DFT results

1. Ba2HfTaO6 in Fm-3m, (100) surface: r2SCAN+rVV10 surface energy σ 1.45 J m⁻²
2. O24 Sn13 in P42/m, (310) face: r2SCAN meta-GGA surface energy σ 1.37 J m⁻²
3. Bi1 Rh3 Sn2 in P6/mmm, (0001) face: r2SCAN meta-GGA surface energy σ 1.30 J m⁻²
4. TiSnF6 in R-3, (01-12) surface: r2SCAN meta-GGA surface energy σ 0.08 J m⁻²
5. As1 Ga2 Ge2 in I41/amd, (101) face: r2SCAN meta-GGA surface energy σ 0.81 J m⁻²
6. As39 B39 Ge1 Si1 in Pmm2, (021) face: r2SCAN meta-GGA (remark: may be polar) surface energy σ 2.04 J m⁻²
7. bismuth pyrotitanate (Bi2Ti2O7) in P32, (01-12) face: r2SCAN meta-GGA surface energy σ 0.85 J m⁻²
8. CdBeTe2 in I-42d, (102) surface: r2SCAN+rVV10 surface energy σ 0.45 J m⁻²